At the DFT-r2SCAN level, the Ni<sub>3</sub>Ir<sub>2</sub> (10-11) surface (R-3m) (a half-occupied layer of Ni termination above Ni and Ir) shows a vacuum work function of 4.9 eV.